Relaxed structures from a DFT study of Mg at the Σ13 (431)[-111] symmetric tilt grain boundary in fcc Cu

They can include metastable forms and reference structures, such as a clean host or a free molecule. Learned potentials proposed many of the starting structures, and made any amorphous part.

A periodic cell (203 Cu and 1 Mg atoms), relaxed in r2SCAN with the first 30 atoms held:
204
Lattice="8.2576 5.2632 0 -2.0644 10.5264 0 0 0 24.3957" pbc="T T T"
Cu -0.011 1.46 0
Cu 4.099 2.841 0
Cu 1.796 4.2 0
Cu 4.048 5.269 0
Cu 2.053 6.723 0
Cu -0.03 8.105 0
Cu 6.164 8.105 0
Cu 3.86 9.463 0
Cu -0.081 10.531 0
Cu 6.112 10.532 0
Cu 4.118 11.986 0
Cu 5.925 14.727 0
Cu 0.014 5.767 1.167
Cu 6.208 5.767 1.167
Cu 2.079 11.029 1.167
Cu 2.089 2.034 1.319
Cu 4.154 7.297 1.319
Cu 6.218 12.56 1.319
Cu -0.046 3.351 1.593
Cu 2.018 8.614 1.593
Cu 4.084 13.877 1.593
Cu -0.046 3.351 22.803
Cu 2.018 8.614 22.803
Cu 4.084 13.877 22.803
Cu 2.089 2.034 23.076
Cu 4.154 7.297 23.076
Cu 6.218 12.56 23.076
Cu 0.014 5.767 23.229
Cu 6.208 5.767 23.229
Cu 2.079 11.029 23.229
Cu 4.131 4.705 2.212
Cu 0.002 9.968 2.211
Cu 6.195 9.967 2.211
Cu 0.051 0.904 2.389
Cu 2.115 6.166 2.39
Cu 4.179 11.427 2.389
Cu 0.012 7.603 2.749
Cu 6.206 7.603 2.749
Cu 2.077 12.866 2.748
Cu 2.031 3.76 3.068
Cu 4.096 9.022 3.067
Cu 6.16 14.288 3.065
Cu 0.017 5.152 3.511
Cu 6.211 5.152 3.51
Cu 2.082 10.414 3.511
Cu 2.085 1.341 3.799
Cu 4.148 6.603 3.8
Cu 6.213 11.866 3.797
Cu 0.001 2.734 4.133
Cu 2.066 7.996 4.133
Cu 4.13 13.259 4.127
Cu 4.116 4.136 4.56
Cu -0.01 9.403 4.559
Cu 6.183 9.401 4.561
Cu 0.015 0.311 4.857
Cu 2.077 5.571 4.859
Cu 4.143 10.834 4.856
Cu 0.012 6.989 5.205
Cu 6.206 6.989 5.206
Cu 2.077 12.251 5.205
Cu 2.055 3.138 5.563
Cu 4.122 8.401 5.563
Cu 6.186 13.667 5.555
Cu -0.001 4.546 5.93
Cu 6.192 4.545 5.923
Cu 2.067 9.81 5.929
Cu 4.132 5.98 6.254
Cu 0.007 11.249 6.256
Cu 6.197 11.246 6.253
Cu 0.011 2.13 6.621
Cu 2.074 7.389 6.619
Cu 4.137 12.653 6.611
Cu 4.114 3.535 6.978
Cu -0.006 8.807 6.971
Cu 6.184 8.805 6.978
Cu 2.053 4.954 7.326
Cu 4.123 10.224 7.326
Cu 6.186 15.489 7.318
Cu 0.013 6.389 7.625
Cu 6.209 6.39 7.622
Cu 2.081 11.653 7.63
Cu 4.132 7.793 8.042
Cu 6.193 13.064 8.026
Cu 2.064 2.528 8.055
Cu -0.019 3.926 8.389
Cu 6.169 3.931 8.364
Cu 2.058 9.193 8.379
Cu 4.114 5.371 8.673
Cu -0.011 10.641 8.677
Cu 6.18 10.644 8.678
Cu 0.038 1.506 9.123
Cu 2.102 6.767 9.112
Cu 4.164 12.045 9.115
Cu 4.107 2.923 9.444
Cu 0.002 8.195 9.409
Cu 6.185 8.187 9.427
Cu 2.01 4.352 9.793
Cu 4.09 9.619 9.798
Cu 6.126 14.887 9.772
Cu 0.013 5.827 9.984
Cu 6.191 5.83 9.978
Cu 2.07 11.078 9.988
Cu 6.263 12.465 10.528
Cu 2.107 1.901 10.62
Cu 4.168 7.177 10.564
Cu 4.077 13.835 10.829
Cu -0.024 3.23 10.874
Cu 2.018 8.507 10.858
Cu 4.081 4.782 11.028
Cu -0.094 10.005 11.019
Cu 6.199 10.007 11.022
Cu 0.228 1.052 12.17
Cu 2.041 3.833 12.197
Cu 0.06 5.271 12.204
Cu 6.217 5.291 12.204
Cu 2.321 6.355 12.175
Cu 0.002 7.695 12.188
Cu 6.208 7.7 12.187
Cu 4.085 9.002 12.197
Cu 1.959 10.518 12.202
Mg 4.325 11.58 12.191
Cu 2.038 12.996 12.192
Cu 6.135 14.303 12.198
Cu 4.073 4.775 13.37
Cu -0.1 9.996 13.378
Cu 6.194 9.999 13.376
Cu -0.029 3.216 13.514
Cu 2.013 8.494 13.53
Cu 4.073 13.828 13.566
Cu 2.101 1.892 13.762
Cu 4.162 7.17 13.819
Cu 6.262 12.46 13.862
Cu 0.004 5.821 14.422
Cu 6.18 5.823 14.428
Cu 2.062 11.073 14.413
Cu 2 4.343 14.601
Cu 4.082 9.613 14.593
Cu 6.119 14.881 14.624
Cu 4.101 2.917 14.951
Cu -0.001 8.189 14.988
Cu 6.179 8.18 14.967
Cu 0.033 1.499 15.272
Cu 2.098 6.76 15.281
Cu 4.16 12.038 15.277
Cu 4.104 5.364 15.724
Cu -0.018 10.635 15.719
Cu 6.171 10.638 15.719
Cu -0.027 3.918 16.007
Cu 2.052 9.187 16.015
Cu 4.097 14.45 16.033
Cu 2.058 2.522 16.337
Cu 4.126 7.788 16.349
Cu 6.189 13.058 16.368
Cu 0.008 6.383 16.774
Cu 6.204 6.384 16.776
Cu 2.076 11.648 16.767
Cu 2.045 4.947 17.069
Cu 4.116 10.217 17.069
Cu 6.18 15.483 17.078
Cu 4.108 3.53 17.42
Cu -0.011 8.803 17.426
Cu 6.179 8.8 17.419
Cu 0.008 2.125 17.774
Cu 2.071 7.385 17.775
Cu 4.133 12.648 17.784
Cu 4.128 5.976 18.141
Cu 0.004 11.245 18.139
Cu 6.193 11.242 18.142
Cu -0.006 4.54 18.467
Cu 6.187 4.54 18.474
Cu 2.063 9.805 18.467
Cu 2.051 3.133 18.833
Cu 4.118 8.396 18.833
Cu 6.182 13.662 18.841
Cu 0.01 6.985 19.19
Cu 6.204 6.984 19.189
Cu 2.074 12.246 19.19
Cu 0.013 0.308 19.539
Cu 2.075 5.568 19.536
Cu 4.14 10.83 19.538
Cu 4.114 4.133 19.837
Cu -0.012 9.4 19.837
Cu 6.18 9.398 19.836
Cu 0 2.729 20.265
Cu 2.065 7.992 20.264
Cu 4.128 13.254 20.269
Cu 2.083 1.337 20.597
Cu 4.147 6.598 20.595
Cu 6.211 11.862 20.598
Cu 0.016 5.149 20.884
Cu 6.209 5.149 20.886
Cu 2.081 10.411 20.885
Cu 2.029 3.758 21.328
Cu 4.094 9.02 21.328
Cu 6.158 14.286 21.331
Cu 0.011 7.6 21.645
Cu 6.205 7.599 21.645
Cu 2.075 12.863 21.646
Cu 0.051 0.9 22.008
Cu 2.115 6.163 22.007
Cu 4.179 11.424 22.009
Cu 4.129 4.701 22.185
Cu 0.001 9.965 22.186
Cu 6.194 9.963 22.186

A periodic cell (203 Cu and 1 Mg atoms), relaxed in r2SCAN with the first 30 atoms held:
204
Lattice="8.2576 5.2632 0 -2.0644 10.5264 0 0 0 24.3957" pbc="T T T"
Cu -0.011 1.46 0
Cu 4.099 2.841 0
Cu 1.796 4.2 0
Cu 4.048 5.269 0
Cu 2.053 6.723 0
Cu -0.03 8.105 0
Cu 6.164 8.105 0
Cu 3.86 9.463 0
Cu -0.081 10.531 0
Cu 6.112 10.532 0
Cu 4.118 11.986 0
Cu 5.925 14.727 0
Cu 0.014 5.767 1.167
Cu 6.208 5.767 1.167
Cu 2.079 11.029 1.167
Cu 2.089 2.034 1.319
Cu 4.154 7.297 1.319
Cu 6.218 12.56 1.319
Cu -0.046 3.351 1.593
Cu 2.018 8.614 1.593
Cu 4.084 13.877 1.593
Cu -0.046 3.351 22.803
Cu 2.018 8.614 22.803
Cu 4.084 13.877 22.803
Cu 2.089 2.034 23.076
Cu 4.154 7.297 23.076
Cu 6.218 12.56 23.076
Cu 0.014 5.767 23.229
Cu 6.208 5.767 23.229
Cu 2.079 11.029 23.229
Cu 4.132 4.705 2.209
Cu 0.002 9.965 2.211
Cu 6.195 9.969 2.212
Cu 0.051 0.9 2.388
Cu 2.116 6.167 2.389
Cu 4.18 11.43 2.391
Cu 0.013 7.601 2.75
Cu 6.206 7.604 2.747
Cu 2.078 12.866 2.749
Cu 2.032 3.761 3.062
Cu 4.097 9.025 3.068
Cu 6.16 14.284 3.069
Cu 0.018 5.151 3.51
Cu 6.212 5.151 3.511
Cu 2.084 10.415 3.513
Cu 2.086 1.338 3.796
Cu 4.15 6.605 3.797
Cu 6.214 11.866 3.802
Cu 0.002 2.732 4.126
Cu 2.067 7.997 4.131
Cu 4.132 13.258 4.135
Cu 4.12 4.139 4.556
Cu -0.009 9.399 4.561
Cu 6.185 9.402 4.562
Cu 0.015 0.306 4.855
Cu 2.08 5.572 4.853
Cu 4.145 10.836 4.863
Cu 0.013 6.987 5.206
Cu 6.206 6.989 5.203
Cu 2.08 12.251 5.208
Cu 2.059 3.138 5.551
Cu 4.123 8.404 5.563
Cu 6.187 13.662 5.567
Cu 0.003 4.546 5.927
Cu 6.196 4.544 5.928
Cu 2.068 9.809 5.932
Cu 4.135 5.985 6.249
Cu 0.007 11.245 6.249
Cu 6.199 11.247 6.261
Cu 0.01 2.129 6.606
Cu 2.076 7.39 6.611
Cu 4.144 12.652 6.628
Cu 4.127 3.541 6.966
Cu -0.006 8.801 6.979
Cu 6.187 8.805 6.978
Cu 2.061 4.953 7.316
Cu 4.123 10.221 7.335
Cu 6.187 15.482 7.319
Cu 0.016 6.389 7.626
Cu 6.205 6.389 7.62
Cu 2.083 11.65 7.631
Cu 2.067 2.536 8.021
Cu 4.131 7.798 8.044
Cu 6.198 13.059 8.063
Cu -0.011 3.931 8.382
Cu 2.052 9.186 8.383
Cu 4.127 14.455 8.385
Cu 4.128 5.373 8.666
Cu -0.009 10.641 8.666
Cu 6.183 10.641 8.683
Cu 0.014 1.514 9.078
Cu 2.105 6.753 9.086
Cu 4.164 12.029 9.135
Cu 4.126 2.931 9.412
Cu -0.002 8.192 9.438
Cu 6.18 8.189 9.428
Cu 2.03 4.359 9.795
Cu 4.078 9.624 9.813
Cu 6.183 14.909 9.798
Cu 0.02 5.822 9.982
Cu 6.209 5.821 9.986
Cu 2.06 11.077 9.998
Cu 2.043 1.923 10.498
Cu 4.185 7.166 10.56
Cu 6.269 12.44 10.602
Cu 2.051 8.437 10.842
Cu 4.164 13.779 10.846
Cu -0.041 3.242 10.861
Cu 4.117 4.775 11.023
Cu 0.031 10.043 11.033
Cu 6.187 10.012 11.025
Cu 0.291 1.075 12.174
Cu 2.01 3.809 12.198
Cu 6.277 5.24 12.204
Cu 0.04 5.282 12.206
Cu 2.338 6.306 12.16
Cu 0.046 7.7 12.182
Cu 6.245 7.653 12.188
Cu 4.191 8.99 12.194
Cu 2.246 10.365 12.207
Cu 4.466 11.553 12.175
Mg 2.059 12.861 12.198
Cu 6.237 14.345 12.197
Cu 4.104 4.771 13.374
Cu 0.023 10.033 13.365
Cu 6.176 10.006 13.372
Cu -0.051 3.23 13.529
Cu 2.04 8.414 13.54
Cu 4.159 13.771 13.548
Cu 4.173 7.159 13.82
Cu 6.261 12.433 13.78
Cu 2.029 1.914 13.889
Cu 0.003 5.815 14.426
Cu 6.193 5.816 14.419
Cu 2.043 11.077 14.407
Cu 2.015 4.352 14.6
Cu 4.06 9.618 14.574
Cu 6.171 14.905 14.595
Cu 4.116 2.928 14.983
Cu -0.012 8.185 14.956
Cu 6.167 8.184 14.966
Cu 0.003 1.508 15.318
Cu 2.094 6.746 15.31
Cu 4.154 12.023 15.256
Cu 4.114 5.369 15.729
Cu -0.024 10.635 15.73
Cu 6.167 10.635 15.712
Cu -0.025 3.924 16.015
Cu 2.039 9.18 16.008
Cu 4.116 14.45 16.011
Cu 4.12 7.794 16.346
Cu 6.188 13.054 16.328
Cu 2.057 2.531 16.371
Cu 0.005 6.384 16.773
Cu 6.194 6.385 16.778
Cu 2.073 11.646 16.767
Cu 2.049 4.947 17.08
Cu 4.111 10.215 17.058
Cu 6.176 15.476 17.077
Cu 4.117 3.537 17.43
Cu -0.016 8.797 17.417
Cu 6.176 8.801 17.419
Cu 0.002 2.125 17.79
Cu 2.069 7.386 17.783
Cu 4.136 12.647 17.764
Cu 4.126 5.981 18.146
Cu -0.001 11.241 18.146
Cu 6.191 11.242 18.134
Cu -0.006 4.541 18.47
Cu 6.188 4.539 18.469
Cu 2.059 9.804 18.463
Cu 2.052 3.134 18.845
Cu 4.116 8.4 18.832
Cu 6.181 13.657 18.828
Cu 0.008 6.983 19.189
Cu 6.201 6.985 19.192
Cu 2.074 12.247 19.186
Cu 0.01 0.303 19.541
Cu 2.074 5.569 19.542
Cu 4.14 10.832 19.531
Cu 4.115 4.136 19.841
Cu -0.015 9.396 19.835
Cu 6.179 9.399 19.835
Cu -0.001 2.728 20.27
Cu 2.063 7.994 20.265
Cu 4.128 13.254 20.26
Cu 2.082 1.334 20.6
Cu 4.146 6.601 20.599
Cu 6.21 11.861 20.594
Cu 0.015 5.148 20.886
Cu 6.208 5.148 20.886
Cu 2.08 10.412 20.883
Cu 2.029 3.759 21.333
Cu 4.093 9.022 21.327
Cu 6.157 14.281 21.326
Cu 0.01 7.599 21.645
Cu 6.204 7.601 21.647
Cu 2.076 12.863 21.644
Cu 0.05 0.897 22.01
Cu 2.115 6.164 22.009
Cu 4.179 11.427 22.005
Cu 4.129 4.701 22.188
Cu 0 9.961 22.186
Cu 6.193 9.965 22.185

A periodic cell (203 Cu and 1 Mg atoms), relaxed in r2SCAN with the first 30 atoms held:
204
Lattice="8.2576 5.2632 0 -2.0644 10.5264 0 0 0 24.3957" pbc="T T T"
Cu -0.011 1.46 0
Cu 4.099 2.841 0
Cu 1.796 4.2 0
Cu 4.048 5.269 0
Cu 2.053 6.723 0
Cu -0.03 8.105 0
Cu 6.164 8.105 0
Cu 3.86 9.463 0
Cu -0.081 10.531 0
Cu 6.112 10.532 0
Cu 4.118 11.986 0
Cu 5.925 14.727 0
Cu 0.014 5.767 1.167
Cu 6.208 5.767 1.167
Cu 2.079 11.029 1.167
Cu 2.089 2.034 1.319
Cu 4.154 7.297 1.319
Cu 6.218 12.56 1.319
Cu -0.046 3.351 1.593
Cu 2.018 8.614 1.593
Cu 4.084 13.877 1.593
Cu -0.046 3.351 22.803
Cu 2.018 8.614 22.803
Cu 4.084 13.877 22.803
Cu 2.089 2.034 23.076
Cu 4.154 7.297 23.076
Cu 6.218 12.56 23.076
Cu 0.014 5.767 23.229
Cu 6.208 5.767 23.229
Cu 2.079 11.029 23.229
Cu 4.122 4.68 2.206
Cu -0.008 9.942 2.203
Cu 6.184 9.939 2.204
Cu 0.049 0.878 2.382
Cu 2.113 6.143 2.385
Cu 4.177 11.405 2.385
Cu 0.01 7.581 2.75
Cu 6.203 7.579 2.752
Cu 2.076 12.845 2.751
Cu 2.027 3.734 3.074
Cu 4.09 8.995 3.08
Cu 6.154 14.259 3.074
Cu 0.008 5.117 3.504
Cu 6.201 5.119 3.508
Cu 2.074 10.383 3.506
Cu 4.141 6.568 3.8
Cu 0.015 11.832 3.795
Cu 6.205 11.83 3.793
Cu -0.003 2.693 4.125
Cu 2.06 7.957 4.131
Cu 4.125 13.219 4.131
Cu 4.109 4.096 4.559
Cu -0.02 9.362 4.552
Cu 6.171 9.358 4.559
Cu 0.004 0.265 4.854
Cu 2.068 5.525 4.857
Cu 4.132 10.792 4.862
Cu 0.003 6.939 5.193
Cu 6.196 6.943 5.202
Cu 2.071 12.208 5.202
Cu 2.05 3.087 5.562
Cu 4.111 8.35 5.573
Cu 6.174 13.613 5.561
Cu -0.012 4.484 5.919
Cu 6.179 4.487 5.925
Cu 2.053 9.753 5.922
Cu 4.119 5.922 6.257
Cu -0.006 11.191 6.252
Cu 6.185 11.189 6.25
Cu 0.002 2.07 6.604
Cu 2.067 7.321 6.616
Cu 4.132 12.593 6.627
Cu 4.107 3.477 6.981
Cu -0.025 8.737 6.955
Cu 6.168 8.743 6.984
Cu 2.039 4.885 7.331
Cu 4.102 10.159 7.334
Cu 6.167 15.423 7.316
Cu 0.005 6.311 7.593
Cu 6.187 6.329 7.604
Cu 2.068 11.593 7.607
Cu 2.057 2.449 8.059
Cu 4.124 7.707 8.064
Cu 6.182 12.985 8.052
Cu -0.037 3.838 8.378
Cu 2.034 9.085 8.359
Cu 4.104 14.371 8.379
Cu 4.089 5.292 8.683
Cu -0.042 10.552 8.675
Cu 6.157 10.575 8.671
Cu -0.01 1.459 9.088
Cu 2.104 6.687 9.142
Cu 4.174 11.968 9.168
Cu 4.121 2.835 9.448
Cu -0.005 8.064 9.372
Cu 6.16 8.122 9.467
Cu 1.976 4.26 9.792
Cu 4.066 9.513 9.774
Cu 6.142 14.821 9.773
Cu -0.032 5.725 9.923
Cu 6.162 5.735 9.926
Cu 2.065 10.952 9.897
Cu 4.183 7.103 10.705
Cu 6.276 12.431 10.689
Mg 2.049 1.737 10.915
Cu -0.104 3.224 10.926
Cu 2.052 8.42 10.903
Cu 4.096 13.739 10.903
Cu 4.044 4.681 11.028
Cu 0.004 9.758 10.999
Cu 6.101 10.021 11.023
Cu 2.096 10.595 12.136
Cu 2.02 3.941 12.249
Cu -0.009 5.341 12.155
Cu 6.147 5.32 12.154
Cu 4.099 9.125 12.2
Cu 6.166 14.413 12.2
Cu 6.181 7.754 12.293
Cu 2.271 6.397 12.415
Cu 0.017 7.723 12.373
Cu 4.356 11.647 12.364
Cu 2.132 13.038 12.384
Cu 0.028 1.078 12.75
Cu -0.029 10.152 13.329
Cu 4.088 4.859 13.386
Cu 6.154 10.109 13.368
Cu -0.031 3.382 13.573
Cu 2.039 8.627 13.552
Cu 4.135 13.884 13.572
Cu 4.172 7.267 13.837
Cu 6.236 12.522 13.831
Cu 2.106 2.033 13.855
Cu 0.019 5.901 14.392
Cu 6.21 5.897 14.394
Cu 2.081 11.172 14.374
Cu 2.03 4.452 14.648
Cu 4.086 9.705 14.605
Cu 6.172 14.97 14.619
Cu 4.132 3.012 14.987
Cu -0.005 8.283 14.96
Cu 6.184 8.268 14.975
Cu 0.037 1.595 15.313
Cu 2.105 6.855 15.278
Cu 4.171 12.106 15.276
Cu 4.131 5.455 15.735
Cu 0.002 10.718 15.712
Cu 6.192 10.709 15.72
Cu -0.01 4.008 16.034
Cu 6.191 4.003 16.027
Cu 2.055 9.273 16.013
Cu 2.072 2.606 16.375
Cu 4.132 7.868 16.358
Cu 6.201 13.126 16.352
Cu 0.022 6.456 16.761
Cu 6.213 6.452 16.77
Cu 2.086 11.715 16.757
Cu 2.066 5.028 17.09
Cu 4.129 10.285 17.073
Cu 6.196 15.547 17.081
Cu 4.127 3.601 17.428
Cu -0.003 8.865 17.415
Cu 6.189 8.861 17.425
Cu 0.014 2.184 17.791
Cu 2.08 7.451 17.777
Cu 4.145 12.707 17.776
Cu 0.012 11.299 18.14
Cu 6.206 11.299 18.14
Cu 4.141 6.04 18.15
Cu 0.006 4.6 18.472
Cu 6.2 4.597 18.471
Cu 2.071 9.862 18.464
Cu 2.061 3.189 18.849
Cu 4.125 8.452 18.841
Cu 6.191 13.711 18.838
Cu 0.019 7.034 19.186
Cu 6.211 7.032 19.194
Cu 2.083 12.295 19.186
Cu 0.021 0.348 19.542
Cu 2.085 5.616 19.544
Cu 4.15 10.876 19.538
Cu 4.124 4.177 19.839
Cu -0.004 9.44 19.833
Cu 6.188 9.44 19.837
Cu 0.004 2.769 20.271
Cu 2.069 8.033 20.266
Cu 4.134 13.294 20.265
Cu 2.089 1.372 20.595
Cu 4.153 6.637 20.598
Cu 6.218 11.899 20.593
Cu 0.025 5.184 20.883
Cu 6.218 5.182 20.884
Cu 2.09 10.446 20.88
Cu 2.034 3.786 21.344
Cu 4.098 9.049 21.341
Cu 6.164 14.31 21.339
Cu 0.012 7.623 21.65
Cu 6.206 7.624 21.653
Cu 2.077 12.886 21.65
Cu 0.053 0.921 22.005
Cu 2.117 6.186 22.005
Cu 4.181 11.45 22.003
Cu 4.139 4.727 22.181
Cu 0.011 9.99 22.179
Cu 6.203 9.992 22.18

A periodic cell (204 Cu and 1 Mg atoms), relaxed in r2SCAN with the first 30 atoms held:
205
Lattice="8.2576 5.2632 0 -2.0644 10.5264 0 0 0 24.3957" pbc="T T T"
Cu -0.011 1.46 0
Cu 4.099 2.841 0
Cu 1.796 4.2 0
Cu 4.048 5.269 0
Cu 2.053 6.723 0
Cu -0.03 8.105 0
Cu 6.164 8.105 0
Cu 3.86 9.463 0
Cu -0.081 10.531 0
Cu 6.112 10.532 0
Cu 4.118 11.986 0
Cu 5.925 14.727 0
Cu 0.014 5.767 1.167
Cu 6.208 5.767 1.167
Cu 2.079 11.029 1.167
Cu 2.089 2.034 1.319
Cu 4.154 7.297 1.319
Cu 6.218 12.56 1.319
Cu -0.046 3.351 1.593
Cu 2.018 8.614 1.593
Cu 4.084 13.877 1.593
Cu -0.046 3.351 22.803
Cu 2.018 8.614 22.803
Cu 4.084 13.877 22.803
Cu 2.089 2.034 23.076
Cu 4.154 7.297 23.076
Cu 6.218 12.56 23.076
Cu 0.014 5.767 23.229
Cu 6.208 5.767 23.229
Cu 2.079 11.029 23.229
Cu 4.136 4.704 2.209
Cu 0.004 9.964 2.202
Cu 6.196 9.965 2.201
Cu 0.053 0.897 2.38
Cu 2.12 6.156 2.373
Cu 4.182 11.431 2.378
Cu 0.014 7.601 2.73
Cu 6.208 7.602 2.74
Cu 2.081 12.869 2.742
Cu 4.101 9.03 3.047
Cu 2.038 3.755 3.054
Cu 6.164 14.287 3.053
Cu 0.021 5.143 3.493
Cu 6.216 5.152 3.506
Cu 2.088 10.421 3.498
Cu 2.091 1.332 3.784
Cu 4.155 6.604 3.79
Cu 6.218 11.866 3.779
Cu 0.007 2.722 4.111
Cu 2.074 8 4.086
Cu 4.138 13.264 4.119
Cu -0.001 9.391 4.539
Cu 6.19 9.398 4.538
Cu 4.13 4.141 4.557
Cu 0.024 0.299 4.842
Cu 2.088 5.564 4.821
Cu 4.152 10.843 4.833
Cu 0.017 6.981 5.167
Cu 6.214 6.985 5.194
Cu 2.087 12.257 5.193
Cu 2.068 3.123 5.532
Cu 4.137 8.411 5.528
Cu 6.198 13.664 5.541
Cu 0.007 4.529 5.889
Cu 6.207 4.55 5.923
Cu 2.081 9.818 5.891
Cu 4.144 5.99 6.248
Cu 0.02 11.225 6.229
Cu 6.204 11.245 6.221
Cu 2.086 7.405 6.516
Cu 0.023 2.106 6.587
Cu 4.152 12.666 6.596
Cu 0.011 8.791 6.948
Cu 6.203 8.801 6.946
Cu 4.136 3.547 6.971
Cu 2.066 4.935 7.256
Cu 4.143 10.235 7.285
Cu 6.205 15.473 7.314
Cu 0.008 6.371 7.565
Cu 6.225 6.388 7.62
Cu 2.099 11.654 7.604
Cu 2.088 2.487 7.992
Cu 4.165 7.822 8.004
Cu 6.209 13.056 8.016
Cu 0.001 3.897 8.325
Cu 2.083 9.226 8.314
Cu 4.129 14.463 8.38
Cu 6.194 10.634 8.641
Cu 4.121 5.392 8.675
Cu 0.019 10.621 8.66
Cu 2.083 6.818 8.867
Cu 0.075 1.485 9.09
Cu 4.167 12.044 9.069
Cu 4.144 2.91 9.413
Cu 0.012 8.179 9.393
Cu 6.232 8.196 9.404
Cu 2.043 4.249 9.675
Cu 4.144 9.656 9.762
Cu 6.173 14.868 9.79
Cu -0.008 5.771 9.928
Cu 6.242 5.824 9.982
Cu 2.101 11.082 9.978
Cu 4.257 7.217 10.528
Cu 6.202 12.43 10.511
Cu 2.149 1.906 10.593
Cu 2.13 8.579 10.733
Cu 0.007 3.189 10.835
Cu 4.111 13.755 10.863
Cu 4.164 4.736 11.014
Cu -0.012 10.039 11.015
Cu 6.204 10.022 11.023
Cu 2.134 6.157 11.085
Cu 0.285 1.054 12.161
Cu 2.118 3.81 12.194
Cu 0.085 5.143 12.202
Cu 6.267 5.269 12.206
Mg 0.081 7.637 12.195
Cu 6.254 7.698 12.181
Cu 4.154 9.074 12.197
Cu 2.126 10.495 12.204
Cu 4.416 11.588 12.169
Cu 2.116 12.929 12.185
Cu 6.172 14.323 12.198
Cu 2.13 6.146 13.319
Cu 4.16 4.724 13.385
Cu -0.024 10.032 13.381
Cu 6.199 10.008 13.373
Cu -0.001 3.169 13.546
Cu 4.104 13.738 13.525
Cu 2.128 8.57 13.662
Cu 2.143 1.896 13.782
Cu 4.258 7.21 13.852
Cu 6.192 12.417 13.872
Cu 6.232 5.815 14.427
Cu 2.088 11.072 14.427
Cu -0.016 5.764 14.472
Cu 4.137 9.648 14.633
Cu 6.161 14.857 14.606
Cu 2.032 4.232 14.715
Cu 4.135 2.9 14.982
Cu 0.004 8.172 15
Cu 6.228 8.187 14.991
Cu 0.071 1.477 15.303
Cu 4.159 12.035 15.326
Cu 2.074 6.813 15.532
Cu 4.109 5.385 15.72
Cu 0.008 10.613 15.735
Cu 6.186 10.626 15.753
Cu 4.118 14.453 16.017
Cu -0.007 3.889 16.068
Cu 2.076 9.218 16.084
Cu 2.081 2.478 16.402
Cu 4.159 7.814 16.387
Cu 6.201 13.048 16.376
Cu 0 6.363 16.831
Cu 6.218 6.381 16.779
Cu 2.092 11.647 16.794
Cu 2.057 4.926 17.137
Cu 4.136 10.227 17.111
Cu 6.197 15.466 17.081
Cu 4.128 3.541 17.425
Cu 0.004 8.785 17.448
Cu 6.196 8.796 17.451
Cu 0.019 2.101 17.808
Cu 4.147 12.659 17.799
Cu 2.081 7.399 17.88
Cu 4.138 5.984 18.147
Cu 0.015 11.219 18.166
Cu 6.198 11.24 18.174
Cu 0.002 4.524 18.506
Cu 6.201 4.544 18.474
Cu 2.075 9.813 18.506
Cu 2.064 3.116 18.865
Cu 4.133 8.405 18.866
Cu 6.193 13.658 18.854
Cu 0.013 6.975 19.227
Cu 6.211 6.98 19.202
Cu 2.084 12.252 19.202
Cu 0.021 0.295 19.553
Cu 2.085 5.56 19.573
Cu 4.149 10.838 19.563
Cu 4.126 4.137 19.84
Cu -0.004 9.387 19.857
Cu 6.186 9.395 19.858
Cu 0.005 2.718 20.285
Cu 2.072 7.994 20.309
Cu 4.136 13.259 20.278
Cu 4.153 6.6 20.606
Cu 0.025 11.853 20.611
Cu 6.215 11.861 20.617
Cu 0.019 5.139 20.904
Cu 6.215 5.149 20.89
Cu 2.086 10.417 20.899
Cu 2.036 3.752 21.342
Cu 4.099 9.026 21.347
Cu 6.162 14.284 21.341
Cu 0.013 7.597 21.664
Cu 6.207 7.599 21.655
Cu 2.079 12.865 21.652
Cu 0.054 0.894 22.018
Cu 2.119 6.154 22.023
Cu 4.181 11.427 22.019
Cu 4.135 4.7 22.188
Cu 0.003 9.96 22.194
Cu 6.194 9.961 22.196
